{"formula": "InCu2KCl8", "sg": "P-1", "xc": "HSE06 hybrid DFT", "computed smallest direct gap [eV]": 2.91}
{"formula": "Zn2La3Si2", "sg": "C2/m", "xc": "r2SCAN meta-GGA", "Zn-site V_zz [×10²¹ V/m²]": 5.17, "EFG asymmetry parameter η at the Zn site": 0.06, "modulus of the zinc nuclear quadrupole coupling e²Qq/h [MHz]": 15.2, "Zn NQR frequency ν_NQR (highest line) [MHz]": 4.57, "Si-site V_zz [×10²¹ V/m²]": 2.50, "EFG asymmetry parameter η at the Si site": 0.85}